Simulation summary

Formula; Space group; Case; Theory; (0001) out-of-plane strain [%]
Cd4 Hg2 S1 Te5; P3m1, no. 156; +2% biaxial strain in the (0001) plane; r2SCAN; -1.677
Ca1 Mg1 O2; R-3m, no. 166; -1.6% biaxial strain in the (0001) plane; r2SCAN; 0.747
F6 Na1 Ru1; R-3, no. 148; -1% biaxial strain in the (0001) plane; r2SCAN; 0.752
1T-VTe2; P-3m1, no. 164; -1.5% biaxial strain in the (0001) plane; r2SCAN+D3(BJ); 2.569
S3 Si1 Tl1; P-31m, no. 162; +0.5% biaxial strain in the (0001) plane; r2SCAN+D3(BJ); -0.249
As3 Ga4 In1 P2; R3m, no. 160; +1.2% biaxial strain in the (0001) plane; HSE06; -0.531
In1 S2 Sc1; R-3m, no. 166; -1% biaxial strain in the (0001) plane; HSE06; 0.537
TiSiC2; R3m; +2% biaxial strain in the (0001) plane; r2SCAN; -0.990
S1 Se3 Zn4; P3m1, no. 156; -0.5% biaxial strain in the (0001) plane; r2SCAN; 0.291
Al1 B6 N4 P3; R3m, no. 160; +1.5% biaxial strain in the (0001) plane; r2SCAN; -0.358
Cl3 Pu1; P63/m, no. 176; +3% biaxial strain in the (0001) plane; PBEsol; -2.553
Cd1 Hg2 Se5 Zn2; R3m, no. 160; +2.4% biaxial strain in the (0001) plane; r2SCAN; -1.843
S2 Zr1; R-3m, no. 166; +3% biaxial strain in the (0001) plane; r2SCAN+D3(BJ); -1.926
La2 O3 Y1; P-3m1, no. 164; -1.2% biaxial strain in the (0001) plane; r2SCAN; 1.539
C2 N2 Ta1 Zr3; R-3m, no. 166; -3% biaxial strain in the (0001) plane; r2SCAN; 2.147
α-PtO2; P63mc, no. 186; -2% biaxial strain in the (0001) plane; r2SCAN+D3(BJ); 2.575
B2 Ga1 P3; P3m1, no. 156; +1.6% biaxial strain in the (0001) plane; r2SCAN; -0.436
Lu2BiSbO6; R3; -1% biaxial strain in the (0001) plane; PBEsol; 0.277
TeSe2; R-3m; +1% biaxial strain in the (0001) plane; r2SCAN+D3(BJ); -0.904
D019 WCo3; P63/mmc; -2% biaxial strain in the (0001) plane; r2SCAN; 1.192
ScI3; R-3; -3% biaxial strain in the (0001) plane; r2SCAN+D3(BJ); 1.183
Hf1 Se6 Sn1 Zr1; P312, no. 149; -1.5% biaxial strain in the (0001) plane; r2SCAN+D3(BJ); 0.836
Ge5SSe2Te2; R3m; -1% biaxial strain in the (0001) plane; r2SCAN; 1.731
Hg4 Mg1 S4 Se1; R3m, no. 160; +1.6% biaxial strain in the (0001) plane; r2SCAN; -1.486